Calculated properties

1. antipolar orthorhombic (Pbca) HfO2 with Ba on 3.12% of the cation sites and compensating vacancies on 1.56% of the O sites, clamped to the polar phase's (001) plane at 0% biaxial strain, in its own lowest orientation, one quasi-random Hf31BaO63 cell: r2SCAN meta-GGA (remark: not checked against measurements) energy relative to the polar Pca21 film -16.4 meV per formula unit
2. t-phase HfO2 (P42/nmc) with 6.25% Al (cation-site basis) and 1.56% compensating O vacancies (O-site basis), polar-phase (001) in-plane lattice, ε_∥ = +2%, this phase in its lowest-energy epitaxial orientation, single quasirandom Hf30Al2O63 supercell: r2SCAN+rVV10 (remark: this method missed its lab check; the tetragonal cell is distorted, and is tetragonal only on average) energy relative to the polar Pca21 film 21.6 meV per formula unit
3. aluminum-doped Hf0.5Zr0.5O2, antipolar orthorhombic phase (Pbca), 6.25% of cation sites doped, 1.56% of oxygen sites vacant as compensation, polar-phase (001) in-plane lattice, ε_∥ = -1%, this phase in its lowest-energy epitaxial orientation, single quasirandom Hf15Zr15Al2O63 supercell: GGA-PBEsol (remark: not checked against measurements) energy relative to the polar Pca21 film -5.2 meV per formula unit
4. antipolar ZrO2, orthorhombic, SG 61 (Pbca), on a (111) polar-phase template at +1% epitaxial strain, each phase in its own minimum-energy orientation: GGA-PBEsol (remark: not checked against measurements) energy relative to the polar Pca21 film -6.4 meV per formula unit
5. monoclinic P21/c Hf0.5Zr0.5O2 with 6.25% cation-site Gd doping and 1.56% of O sites vacant for charge compensation, polar-phase (111) in-plane lattice, ε_∥ = +3%, this phase in its lowest-energy epitaxial orientation, single quasirandom Hf15Zr15Gd2O63 supercell: r2SCAN+rVV10 (remark: not checked against measurements) energy relative to the polar Pca21 film -33.4 meV per formula unit
6. antipolar orthorhombic (Pbca) Hf0.5Zr0.5O2, clamped to the polar phase's (001) plane at -2% biaxial strain, in its own lowest orientation, one quasi-random Hf16Zr16O64 cell: DFT-LDA (remark: not checked against measurements) energy relative to the polar Pca21 film -46.4 meV per formula unit
7. t-phase ZrO2 (P42/nmc) with 3.12% Ca (cation-site basis) and 1.56% compensating O vacancies (O-site basis), polar-phase (001) in-plane lattice, ε_∥ = +1%, this phase in its lowest-energy epitaxial orientation, single quasirandom Zr31CaO63 supercell: r2SCAN+rVV10 (remark: this method missed its lab check) energy relative to the polar Pca21 film 25.7 meV per formula unit
8. Si:Hf0.5Zr0.5O2 in the antipolar Pbca phase, 6.25 cation% Si, polar-phase (001) in-plane lattice, ε_∥ = -2%, this phase in its lowest-energy epitaxial orientation, single quasirandom Hf15Zr15Si2O64 supercell: HSE06 on r2SCAN+rVV10 geometries (remark: not checked against measurements) energy relative to the polar Pca21 film -0.3 meV per formula unit
9. (Y, Ta):ZrO2, antipolar orthorhombic Pbca, Y/(all cations) = 6.25%, Ta/(all cations) = 6.25%, polar-phase (001) in-plane lattice, ε_∥ = 0%, this phase in its lowest-energy epitaxial orientation, single quasirandom Zr28Y2Ta2O64 supercell: GGA-PBEsol (remark: not checked against measurements) energy relative to the polar Pca21 film -10.8 meV per formula unit
10. polar orthorhombic (Pca21) ZrO2 with Ba on 3.12% of the cation sites and compensating vacancies on 1.56% of the O sites, polar-phase (001) in-plane lattice, ε_∥ = -3%, this phase in its lowest-energy epitaxial orientation, single quasirandom Zr31BaO63 supercell: r2SCAN+rVV10 (remark: not checked against measurements) energy relative to the polar Pca21 film -59.9 meV per formula unit
11. yttrium-doped ZrO2, antipolar orthorhombic phase (Pbca), 6.25% of cation sites doped, 1.56% of oxygen sites vacant as compensation, polar-phase (001) in-plane lattice, ε_∥ = -1%, this phase in its lowest-energy epitaxial orientation, single quasirandom Zr30Y2O63 supercell: GGA-PBEsol (remark: not checked against measurements) energy relative to the polar Pca21 film -10.9 meV per formula unit
12. polar orthorhombic (Pca21) ZrO2 with Al on 6.25% of the cation sites and compensating vacancies on 1.56% of the O sites, polar-phase (001) in-plane lattice, ε_∥ = +2%, this phase in its lowest-energy epitaxial orientation, single quasirandom Zr30Al2O63 supercell: HSE06 on r2SCAN+rVV10 geometries (remark: not checked against measurements; the polar phase is strongly distorted) energy relative to the polar Pca21 film -11.8 meV per formula unit
13. magnesium-doped HfO2, antipolar orthorhombic phase (Pbca), 3.12% of cation sites doped, 1.56% of oxygen sites vacant as compensation, polar-phase (111) in-plane lattice, ε_∥ = -2%, this phase in its lowest-energy epitaxial orientation, single quasirandom Hf31MgO63 supercell: r2SCAN+rVV10 (remark: not checked against measurements) energy relative to the polar Pca21 film -23.4 meV per formula unit
14. monoclinic P21/c HfO2 with 3.12% cation-site Sr doping and 1.56% of O sites vacant for charge compensation, polar-phase (111) in-plane lattice, ε_∥ = 0%, this phase in its lowest-energy epitaxial orientation, single quasirandom Hf31SrO63 supercell: DFT-LDA (remark: not checked against measurements; the monoclinic phase is strongly distorted) energy relative to the polar Pca21 film 63.3 meV per formula unit
15. tetragonal (P42/nmc) Hf0.5Zr0.5O2 with Y on 6.25% of the cation sites and compensating vacancies on 1.56% of the O sites, clamped to the polar phase's (001) plane at -2% biaxial strain, in its own lowest orientation, one quasi-random Hf15Zr15Y2O63 cell: GGA-PBEsol (remark: the same calculation in r2SCAN+rVV10 missed its lab check) energy relative to the polar Pca21 film 7.7 meV per formula unit
16. HfO2 in the tetragonal P42/nmc phase with 6.25% cerium substitution on the cation sublattice, polar-phase (001) in-plane lattice, ε_∥ = -2%, this phase in its lowest-energy epitaxial orientation, single quasirandom Hf30Ce2O64 supercell: r2SCAN+rVV10 (remark: this method missed its lab check) energy relative to the polar Pca21 film 57.8 meV per formula unit